DFT results

We ran PBE on the point defect Cl_N in Zr₃CN₂ [No. 139] (1 in 10) and found that its density of states within about 0.4 eV of the Fermi level is 0.274 states/eV per atom. When GaAl₂P₃(11-20) surface [No. 156] (3.8 Å film) is calculated with PET-OMAD-S (machine-learned potential), the surface energy is 0.81 J/m2. We ran vdW-DF2 on the point defect Co_Ni (site 2 of 3) in Mn₃PtNi₈ [No. 123] (6.25% Co) and found that its density of states within about 0.4 eV of the Fermi level is 0.985 states/eV per atom, its spin polarisation near the Fermi level is -8.51 %, its net spin moment of the cell is 30.66 μB and its largest spin moment on one atom is 3.311 μB. We ran r2SCAN on ZrOSe [No. 198] and found that its calculated smallest direct gap is 2.984 eV. When LiBi(110) surface [No. 123] (7.1 Å film) is calculated with PBEsol, the density of states within about 0.2 eV of the Fermi level is 0.464 states/eV per atom. When the neutral point defect P_B (4-fold site) in B₂NP [No. 156] (36-atom cell, from the pure elements) is calculated with PBE+D2 (remark: doubtful: it includes the strain energy of another functional's geometry), the formation energy is 5.18 eV. We ran PBE on the neutral point defect V_Ti in ordered Zr₀.₅Ti₀.₅H [No. 47] (32-atom cell) and found that its density of states within about 0.4 eV of the Fermi level is 0.605 states/eV per atom. When GeSiCSn(11-20) surface [No. 156] (5.6 Å film) is calculated with PBE, the mean distance to the nearest neighbour is 2.064 Å, the distance between the film's outermost nuclei is 4.731 Å and the shortest distance between two atoms is 1.779 Å.